r²SCAN run on a-InGaZnO4 model prepared by cooling at 270 K/ps, In atom (neighbours O at 2.16, 2.17, 2.19 and 2.28 Å; H at 1.76 Å; nearest metal Zn at 3.07 Å; 1.76 Å from the defect) at interstitial H (charge -1; as H on metal; nearest metals In at 1.8 Å, Zn at 2.1 Å, In at 2.8 Å, Ga at 3.1 Å and Zn at 3.3 Å) (remark: such values missed their lab check, which had only other elements; a learned potential made the glass; usually not the lowest form at this charge; includes a lasting rearrangement of the glass) finished: ¹¹⁵In NQCC (C_Q) = -352 MHz, η (EFG) = 0.70